| Crystal | Space group | Functional | Volume [Å³ per atom] |
|---|---|---|---|
| Hf3ZrC2N2 | P-6m2 | r2SCAN meta-GGA | 12.2 |
| AgLaSb | P6₃/mmc, #194 | N12 | 25.4 |